DFT results

r2SCAN gives Ga₄PN₃ (Pm-3m) a volume per atom of 11.4 Å3/atom.